GdYO3 (space group Pnma, No. 62)
functional: r²SCAN
⟨V_Bader⟩(Gd): 15.2 Å³
⟨V_Bader⟩(Y): 12.1 Å³
⟨V_Bader⟩(O): 14.8 Å³

Ba6Ag2AuI3 (space group C2/m, No. 12)
functional: r²SCAN+rVV10
⟨V_Bader⟩(Ba): 32.4 Å³
⟨V_Bader⟩(Ag): 47.0 Å³
⟨V_Bader⟩(Au): 47.4 Å³
⟨V_Bader⟩(I): 54.6 Å³

samarium dititanate (space group Fd-3m, No. 227)
functional: r²SCAN
⟨V_Bader⟩(Sm): 14.8 Å³
⟨V_Bader⟩(Ti): 6.9 Å³
⟨V_Bader⟩(O): 12.9 Å³

Na2CdGe2Se6 (space group Cc)
functional: r²SCAN+rVV10
⟨V_Bader⟩(Na): 10.7 Å³
⟨V_Bader⟩(Cd): 21.1 Å³
⟨V_Bader⟩(Ge): 15.2 Å³
⟨V_Bader⟩(Se): 37.6 Å³

V2CoPd9 (space group P4/mmm, No. 123)
functional: r²SCAN
⟨V_Bader⟩(V): 10.0 Å³
⟨V_Bader⟩(Co): 11.4 Å³
⟨V_Bader⟩(Pd): 15.8 Å³

C12H10Br2O3 (space group P-1, No. 2)
functional: r²SCAN+rVV10
⟨V_Bader⟩(C): 8.2 Å³
⟨V_Bader⟩(H): 6.3 Å³
⟨V_Bader⟩(O): 15.1 Å³
⟨V_Bader⟩(Br): 36.6 Å³

LaAu2GaAl (space group I-4m2, No. 119)
functional: r²SCAN
⟨V_Bader⟩(La): 22.5 Å³
⟨V_Bader⟩(Au): 28.9 Å³
⟨V_Bader⟩(Ga): 15.8 Å³
⟨V_Bader⟩(Al): 9.2 Å³

K2MgSnCl6 (space group P2_1/c, No. 14)
functional: r²SCAN+rVV10
⟨V_Bader⟩(K): 21.0 Å³
⟨V_Bader⟩(Mg): 5.6 Å³
⟨V_Bader⟩(Sn): 21.7 Å³
⟨V_Bader⟩(Cl): 32.9 Å³